Simulation summary

| Crystal | System | Theory | Remark | In 3d core-level binding energy shift relative to the In average in the defect-free film [eV] |
|---|---|---|---|---|
| amorphous indium-zinc oxide (1:3 In:Zn) | In atom (with a share of the trapped electrons; neighbours O at 2.16, 2.19 and 2.40 Å; H at 2.00 Å; nearest metal In at 2.84 Å; 1.63 Å from the defect) at an O vacancy holding one H (charge -1; as H on metal; the missing O was bonded to 3 In and 1 Zn; nearest metals In at 1.6 Å, In at 2.0 Å, Zn at 2.3 Å, In at 2.7 Å and In at 3.6 Å) | r2SCAN ΔSCF | not checked against measurements; a learned potential made the glass; it may ionize in a larger cell; metals trap two of the electrons, and in HSE06 such forms are almost never as stable as charge +1; without the cell's charged background, about 0.2 eV higher per unit of positive charge | -0.52 |
| amorphous indium-gallium oxide (3:1 In:Ga) | In atom (with a share of the trapped electrons; neighbours O at 2.09, 2.22, 2.27 and 2.29 Å; nearest metal In at 2.86 Å; 2.52 Å from the defect) at interstitial H (charge -1; as a hydroxyl; nearest metals In at 2.5 Å, In at 2.6 Å, In at 2.8 Å, In at 3.0 Å and In at 3.3 Å) | r2SCAN ΔSCF | not checked against measurements; a learned potential made the glass; it may ionize in a larger cell; metals trap two of the electrons, and in HSE06 such forms are almost never as stable as charge +1; without the cell's charged background, about 0.2 eV higher per unit of positive charge | -0.24 |